Q: What does r²SCAN+rVV10 give for the ligand transfer F* + BCl3 → Cl* + BFCl2, which hands Cl to a top Hf atom (originally bonded to 6 F; already with 2 Cl in place of as many F) on HfF4(100) (1.52 nm² cell) (remark: other bonds change too)?
A: The zero-point correction to the activation barrier (from the adsorbed state) is -0.01 eV, the zero-point correction to the transition-state energy (relative to the separated reactants) is 0.01 eV and the zero-point correction to the reaction energy (from the separated reactants to the separated products) is 0.02 eV.

Task: estimate the r²SCAN on HSE06 geometries result for an Al substitutional on Zr next to F in an interstitial position in monoclinic zirconium oxide (charge -1, spin 1/2, about C1 symmetry, nucleus: O with 3 Zr at 2.06 to 2.15 Å, 2.49 Å from the atom with the most spin) (remark: this charge is never the stable one; in a test radical the isotropic part was over 25% off the all-electron value).
Answer: isotropic ¹⁷O hyperfine coupling a -8.51 MHz and axial ¹⁷O hyperfine coupling b (A∥ = a + 2b) -7.28 MHz

Q: What does DFT-r2SCAN give for P on B's site at the As core of the 30° Shockley partial in BAs (F-43m) (Burgers vector 1/6⟨112⟩, line along ⟨110⟩, glide plane (111), core structure: glide set, with its core atoms paired along the line, one defect per 13.5 Å of line) (remark: this method missed its lab check in Si)?
A: The binding energy to the dislocation (positive if they attract, Fermi level 0.11 eV above the valence band) is 0.50 eV and the binding energy to the dislocation (positive if they attract, Fermi level 0.7 eV above the valence band) is 1.49 eV.

Q: What does r²SCAN+rVV10 give for Cr-doped zinc-blende GaN (4.17% of cations replaced) (unstressed, disorder represented by a single Ga46Cr2N48 quasirandom cell)?
A: The mean Bader charge of Ga is 1.65 e, the mean Bader charge of Cr is 1.59 e and the mean Bader charge of N is -1.65 e.

Task: estimate the optB88-vdW//rev-vdW-DF2 result for the reaction Hf(HN(CH3)2)(N(CH3)2)3(NH2)* → Hf(N(CH3)2)3(NH2)* + HN(CH3)2* on Hf/N-terminated HfN(100) (remark: the same calculation in rev-vdW-DF2 missed its lab check).
Answer: activation barrier from the adsorbed reactant 0.73 eV

Q: What does HSE06 on r²SCAN geometries give for an O atom (bonded to 2 In and 3 Zn; 3.84 Å from the defect) at an O vacancy holding one H (charge -1; as H on metal; the missing O was bonded to 2 In and 2 Zn; nearest metals Zn at 1.8 Å, In at 2.3 Å, In at 2.4 Å, Zn at 2.7 Å and Zn at 3.6 Å) in amorphous In-Zn oxide (In:Zn = 1:5) (remark: such values missed their lab check; a learned potential made the glass; it may ionize in a larger cell; metals trap two of the electrons, and in HSE06 such forms are almost never as stable as charge +1)?
A: The quadrupole coupling C_Q of ¹⁷O is 1.61 MHz.

Q: What does DFT-r2SCAN give for an O atom (bonded to 2 In and 1 Zn; 2.50 Å from the defect) at interstitial H (charge +1; as a hydroxyl; nearest metals Zn at 2.3 Å, Ga at 2.5 Å, In at 2.6 Å, In at 3.4 Å and In at 3.4 Å) in amorphous multicomponent oxide with In, Ga and Zn cations in a mole ratio of 4:1:1 (remark: not checked against measurements; a learned potential made the glass; includes a lasting rearrangement of the glass; without the cell's charged background, about 0.2 eV higher per unit of positive charge; with the core hole its sign may differ)?
A: The initial-state O 1s binding-energy shift (relative to its element's mean in the defect-free film) is -0.02 eV and the initial-state O 1s binding-energy shift (relative to the same atom without the defect) is -0.01 eV.

Q: What does LAK on r²SCAN geometries give for SiGe (F-43m) with Tl on 1.56% of the Si sites (3.7×10²⁰ cm⁻³) (ordered alloy, periodic array of neutral dopants, at the undoped r2SCAN lattice, no spin-orbit coupling) (remark: not checked against measurements)?
A: The energy of the conduction valley at L relative to the band edge (undoped host) is 0.451 eV and the change on doping in the energy of the conduction valley at L relative to the band edge is -0.007 eV.

Q: What does PBE0-D3(BJ)//ωB97X-D3(BJ) give for the pre-reaction complex of the gas-phase silylation PtCl2(CO)2 + Si2Cl6 → Pt(SiCl3)Cl(CO)2 + SiCl4 (singlet state) (remark: not checked against measurements)?
A: The enthalpy at 298 K relative to the separated reactants is -20.2 kJ/mol.

Task: estimate the DFT-r2SCAN result for an O atom (bonded to 3 Ga and 1 Zn; 3.48 Å from the defect) at an O vacancy with one H 2.0 Å away (charge -1; as H on metal; the missing O was bonded to 1 In and 2 Ga; the metals nearest to the vacant site are Ga at 1.5 Å, In at 1.6 Å, Ga at 2.3 Å, Ga at 3.3 Å and Zn at 3.6 Å) in amorphous multicomponent oxide with In, Ga and Zn cations in a mole ratio of 1:4:1 (remark: such values missed their lab check; a learned potential made the glass; metals trap two of the electrons, and in HSE06 such forms are almost never as stable as charge +1).
Answer: quadrupole coupling C_Q of ¹⁷O 3.70 MHz and field-gradient asymmetry η 0.20

Task: estimate the r²SCAN on HSE06 geometries result for Zn on Ga's site next to Zn on Ga's site in beta-Ga2O3 (C2/m) (charge -1, spin 1/2, on the Ga site with 4 O at a mean 1.84 Å and the Ga site with 4 O at a mean 1.84 Å, about Cs symmetry, nucleus: Ga with 6 O at 1.89 to 2.11 Å, 3.54 Å from the atom with the most spin).
Answer: quadrupole coupling eQVzz/h of ⁶⁹Ga -17.7 MHz and net spin on the atom (in its Voronoi cell) -0.001 electrons

Task: estimate the rev-vdW-DF2 result for the reaction SiH3N(CH3)2* → N(CH3)2* + SiH3* on Co/Si-terminated CoSi(100) precovered with 1.9 (EtCp) per nm² (supercell area of 1.56 nm²) (remark: this method missed its lab check on clean surfaces' barriers; only an estimate, as no saddle converged).
Answer: energy of the transition state relative to the gas-phase reactant -0.59 eV